r²SCAN gives W impurity at the (10-13) symmetric tilt boundary with [1-210] tilt axis in hexagonal close-packed Ru (site of lowest segregation energy, one solute atom per 0.67 nm²) a distance between the tungsten solute and its closest ruthenium neighbor of 2.72 Å, an atoms-in-molecules (AIM) charge of the W solute atom of 0.89 e and a Voronoi volume of the W solute of 14.8 Å3.